Calculated properties

ZnCu₂Ag₂ [R3̄m] / GGA-PBEsol / bulk modulus: 131 GPa
Hg₃Pb₂Te₅ [I4̄m2] / r²SCAN (remark: without LO-TO splitting) / highest zone-center phonon: 130 cm-1